interfacial Si dangling bond (O₂Si back-bonds) at the Si(110)/SiO2 interface, 1.4 Å into the amorphous SiO2 from interface 1, total charge 0, reaction: Si-H + HCl → Si-Cl + H2 by HISS + transition-state theory with a kT/h prefactor (remark: one path at one site in one model; not checked against measurements) -> base-10 logarithm of the zero-point-corrected forward rate in s⁻¹ at 125 °C -4.9, base-10 logarithm of the zero-point-corrected forward rate in s⁻¹ at 400 °C 2.6
near-interface V_O, monoclinic HfO2(001) on amorphous SiO2, 0.6 Å into the amorphous SiO2 from interface 2, total charge +1, reaction: H in the O vacancy → the vacancy + H on a nearby anion by r²SCAN + transition-state theory with a kT/h prefactor (remark: one path at one site in one model; not checked against measurements) -> base-10 logarithm of the zero-point-corrected forward rate in s⁻¹ at 125 °C -21.1, base-10 logarithm of the zero-point-corrected forward rate in s⁻¹ at 400 °C -7.0
vacant oxygen site near the boundary between amorphous SiO2 and the (-201) face of β-phase Ga2O3, 5.1 Å into the amorphous SiO2 from interface 1, total charge 0, reaction: Si-Si + H2 → Si-H + H-Si by HSE06 + transition-state theory with a kT/h prefactor (remark: one path at one site in one model; the reactants have a lower arrangement; not checked against measurements) -> base-10 logarithm of the zero-point-corrected forward rate in s⁻¹ at 125 °C -9.5, base-10 logarithm of the zero-point-corrected forward rate in s⁻¹ at 400 °C -0.1
near-interface O vacancy in HfO2/Si(001), 1.1 Å into the amorphous HfO2 from interface 1, the upper (001) face of Si against HfO2, total charge 0, reaction: the O vacancy + H2 → 2 H on its cations by r²SCAN+rVV10 + transition-state theory with a kT/h prefactor (remark: one path at one site in one model; the bonds that change differ from those named; more than one step, with one saddle converged; the reactants have a lower arrangement; not checked against measurements) -> base-10 logarithm of the zero-point-corrected forward rate in s⁻¹ at 125 °C 6.6, base-10 logarithm of the zero-point-corrected forward rate in s⁻¹ at 400 °C 9.4
a C dangling bond (backed by three Si) near the interface of SiO2 on the polar faces of 4H-SiC (model 3), 0.8 Å into the 4H-SiC from interface 2, the C face, (000-1), of 4H-SiC against SiO2, total charge 0, reaction: C-H → bare C + H on a nearby anion by HISS + transition-state theory with a kT/h prefactor (remark: one path at one site in one model; the same calculation in HSE06 missed its lab check) -> base-10 logarithm of the zero-point-corrected forward rate in s⁻¹ at 125 °C -26.5, base-10 logarithm of the zero-point-corrected forward rate in s⁻¹ at 400 °C -10.2
SiO2/Si0.5Ge0.5(001) interface with the Si0.5Ge0.5 strained to Si, Si dangling bond (backed by two Si and one Ge, a centre of the Pb family) near the interface, 0.9 Å into the Si0.5Ge0.5 from interface 1, total charge 0, reaction: Si-H + HF → Si-F + H2 by HISS + transition-state theory with a kT/h prefactor (remark: one path at one site in one model; not checked against measurements) -> base-10 logarithm of the zero-point-corrected forward rate in s⁻¹ at 125 °C -7.6, base-10 logarithm of the zero-point-corrected forward rate in s⁻¹ at 400 °C 1.0
oxygen vacancy (V_O) in the vicinity of the SiO2/GaN(1-100) interface, 0.7 Å into the amorphous SiO2 from interface 1, total charge +2, reaction: H in the O vacancy + H on a nearby anion → the vacancy + H2 by HSE06 + transition-state theory with a kT/h prefactor (remark: one path at one site in one model; the H2 is bound to the site; not checked against measurements) -> base-10 logarithm of the zero-point-corrected forward rate in s⁻¹ at 125 °C 7.3, base-10 logarithm of the zero-point-corrected forward rate in s⁻¹ at 400 °C 9.8, log10 of the backward rate constant in s⁻¹, including ZPE correction, at 125 °C 4.2, log10 of the backward rate constant in s⁻¹, including ZPE correction, at 400 °C 8.0
threefold-coordinated Si atom bonded to two Si and one O, close to the Al2O3/Si(001) interface, 0.6 Å into the Si from interface 2, the lower (001) face of Si against Al2O3, total charge 0, reaction: Si-H → bare Si + H on a nearby anion by RPBE + transition-state theory with a kT/h prefactor (remark: one path at one site in one model; the same calculation in HSE06 missed its lab check) -> base-10 logarithm of the zero-point-corrected forward rate in s⁻¹ at 125 °C -9.5, base-10 logarithm of the zero-point-corrected forward rate in s⁻¹ at 400 °C -0.1
a Ge dangling bond (backed by three Si) near the interface of SiO2 on relaxed Si0.75Ge0.25(001), 0.5 Å into the Si0.75Ge0.25 from interface 2, total charge 0, reaction: Ge• + HCl → Ge-Cl + H by r²SCAN + transition-state theory with a kT/h prefactor (remark: one path at one site in one model; the released atom ends up bonded, not free; not checked against measurements) -> base-10 logarithm of the zero-point-corrected forward rate in s⁻¹ at 125 °C 2.9, base-10 logarithm of the zero-point-corrected forward rate in s⁻¹ at 400 °C 7.2, log10 of the backward rate constant in s⁻¹, including ZPE correction, at 125 °C 3.3, log10 of the backward rate constant in s⁻¹, including ZPE correction, at 400 °C 7.4
N vacancy close to the Si3N4/Al0.25Ga0.75N interface for the two polar orientations of Al0.25Ga0.75N, 5.8 Å into the Al0.25Ga0.75N from interface 2, the N face, (000-1), of Al0.25Ga0.75N against Si3N4, total charge +2, reaction: H in the N vacancy → the vacancy + H on a nearby anion by HISS + transition-state theory with a kT/h prefactor (remark: one path at one site in one model; not checked against measurements) -> base-10 logarithm of the zero-point-corrected forward rate in s⁻¹ at 125 °C -18.7, base-10 logarithm of the zero-point-corrected forward rate in s⁻¹ at 400 °C -5.5
regular Al–O bond near the Al2SiO5/GaN(0001) interface, 1.4 Å into the amorphous Al2SiO5 from interface 1, the Ga face, (0001), of GaN against Al2SiO5, total charge 0, reaction: among the atoms of Al-O + HF, a step that breaks O-H, O-Al, O-Al, Al-F, Al-O and Al-F and forms O-H, Al-O, Al-F and Al-O by r²SCAN+rVV10 + transition-state theory with a kT/h prefactor (remark: one path at one site in one model; a more direct path may be much lower; an end point may not be fully relaxed; more than one step, with one saddle converged; not checked against measurements) -> base-10 logarithm of the zero-point-corrected forward rate in s⁻¹ at 125 °C 2.0, base-10 logarithm of the zero-point-corrected forward rate in s⁻¹ at 400 °C 6.7
near-interface O vacancy in GeO2/Ge(001), 0.6 Å into the amorphous GeO2 from interface 1, total charge 0, reaction: among the atoms of Ge-Ge + HCl, a step that breaks Ge-Ge and O-H and forms Ge-Cl, Ge-O, Ge-H and Ge-O by r²SCAN+rVV10 + transition-state theory with a kT/h prefactor (remark: one path at one site in one model; a more direct path may be much lower; may include a change elsewhere in the stack; not checked against measurements) -> base-10 logarithm of the zero-point-corrected forward rate in s⁻¹ at 125 °C 9.5, base-10 logarithm of the zero-point-corrected forward rate in s⁻¹ at 400 °C 11.1, log10 of the backward rate constant in s⁻¹, including ZPE correction, at 125 °C -12.3, log10 of the backward rate constant in s⁻¹, including ZPE correction, at 400 °C -1.8
a regular Si-O bond near the interface of HfO2/nitrided SiO2 on Si(001), 1.4 Å into the amorphous SiO2 from interface 2, the first interface of SiO2 with HfO2, total charge 0, reaction: Si-O + H2 → Si-H + H-O by r²SCAN+rVV10 + transition-state theory with a kT/h prefactor (remark: one path at one site in one model; an end point may not be fully relaxed; the path dips below its start; the reactants have a lower arrangement; not checked against measurements) -> base-10 logarithm of the zero-point-corrected forward rate in s⁻¹ at 125 °C -14.5, base-10 logarithm of the zero-point-corrected forward rate in s⁻¹ at 400 °C -3.1
regular Hf-O bond in the near-interface region of HfO2 on the (001) surface of Ge, 1.8 Å into the amorphous HfO2 from interface 1, the upper (001) face of Ge against HfO2, total charge 0, reaction: among the atoms of Hf-O + HF, a step that breaks O-Hf, O-Hf, O-Hf, O-Hf, Hf-O and O-H and forms O-Hf and O-H by r²SCAN + transition-state theory with a kT/h prefactor (remark: one path at one site in one model; a more direct path may be much lower; not checked against measurements) -> base-10 logarithm of the zero-point-corrected forward rate in s⁻¹ at 125 °C -9.9, base-10 logarithm of the zero-point-corrected forward rate in s⁻¹ at 400 °C -0.3, log10 of the backward rate constant in s⁻¹, including ZPE correction, at 125 °C -17.3, log10 of the backward rate constant in s⁻¹, including ZPE correction, at 400 °C -4.7
a-La2O3/a-HfO2 interface with a nearby oxygen vacancy, 0.5 Å into the amorphous La2O3 from interface 1, total charge +2, reaction: among the atoms of H in the O vacancy + H on a nearby anion, a step that breaks La-O, La-O, La-O, La-O, La-H, Hf-O, Hf-H and O-H and forms La-H, La-O, La-O, La-O, La-H, La-H, O-H, Hf-O and Hf-H by HSE06 + transition-state theory with a kT/h prefactor (remark: one path at one site in one model; a more direct path may be much lower; may include a change elsewhere in the stack; the reactants have a lower arrangement; not checked against measurements) -> base-10 logarithm of the zero-point-corrected forward rate in s⁻¹ at 125 °C 1.4, base-10 logarithm of the zero-point-corrected forward rate in s⁻¹ at 400 °C 6.3
regular silicon–oxygen bond near the interface of HfO2/SiO2 on Si0.75Ge0.25(001) strained to silicon, 0.5 Å into the amorphous SiO2 from interface 1, the upper (001) face of Si0.75Ge0.25 against SiO2, total charge 0, reaction: Si-O + HCl → Si-Cl + H-O by RPBE + transition-state theory with a kT/h prefactor (remark: one path at one site in one model; not checked against measurements) -> base-10 logarithm of the zero-point-corrected forward rate in s⁻¹ at 125 °C 3.6, base-10 logarithm of the zero-point-corrected forward rate in s⁻¹ at 400 °C 7.6, log10 of the backward rate constant in s⁻¹, including ZPE correction, at 125 °C 8.3, log10 of the backward rate constant in s⁻¹, including ZPE correction, at 400 °C 10.4